First-principles data

Crystal, Space group, Functional, Result
tetragonal PdLi2H4, I4/mmm, PET-OMat-S (machine-learned potential), softest optical mode frequency at q = 0 (negative if unstable) 222.1 cm-1
Ga2Al2Bi3As, Fmm2, PBEsol, calculated density 6.334 g/cm3; average nearest-neighbor distance 2.584 Å; unit-cell parameter a 8.725 Å; unit cell dimension b 8.736 Å; unit-cell edge length c 12.32 Å; Bi–neighbour distance averaged over the 4 closest atoms 2.733 Å